Relaxed structures from a DFT study of F on As's site in InAl3As4 (P-43m)

They can include metastable forms and reference structures, such as a clean host or a free molecule. Learned potentials proposed many of the starting structures, and made any amorphous part.

A periodic cell (Al18As23FIn6, charge -1, atomic moments summing to 0.4 μB), relaxed in r2SCAN with forces of up to 0.18 eV/Å left:
48
Lattice="-5.7807 -5.7807 5.7807 -5.7807 5.7807 5.7807 -5.7807 0 -11.5614" pbc="T T T"
As -7.082 -1.285 -10.21
As -7.326 1.509 -7.288
Al -8.87 -3.105 -5.981
In -5.91 -0.08 -5.766
Al -8.718 2.97 -5.832
In -11.153 -5.011 -5.601
As -7.459 -1.675 -4.346
As -13.004 -1.596 -4.304
As -10.045 1.514 -4.338
Al -11.462 -3.277 -3.073
Al -11.565 2.941 -3.009
F -9.972 -4.547 -2.924
Al -8.73 -0.058 -2.948
Al -2.888 0.027 -2.918
As -10.138 -1.613 -1.633
As -4.275 -1.501 -1.552
As -13.022 1.508 -1.638
As -7.311 1.476 -1.575
As -7.223 -4.254 -1.426
As -15.897 -1.316 -1.429
As -10.101 4.194 -1.435
In -11.587 -0.028 -0.097
Al -8.725 -2.868 -0.038
In -5.753 0.046 -0.035
Al -8.655 2.834 0.006
As -7.314 -1.461 1.427
As -10.127 -4.286 1.455
As -13.169 -1.387 1.508
As -10.084 1.466 1.474
As -4.26 1.567 1.487
As -7.28 4.282 1.485
Al -5.809 -2.864 2.801
Al -11.624 -2.847 2.837
Al -2.837 0.004 2.801
Al -11.594 2.882 2.845
Al -8.669 0.02 2.872
Al -5.746 2.976 2.929
Al -14.471 -0.003 3.166
As -7.253 -4.261 4.212
As -10.07 -1.499 4.228
As -4.282 -1.474 4.152
As -7.264 1.527 4.254
Al -8.642 -2.882 5.703
In -5.775 -0.029 5.746
In -11.478 0.007 5.815
Al -8.559 3.002 5.765
As -9.962 1.569 7.256
Al -8.624 -0.055 8.611
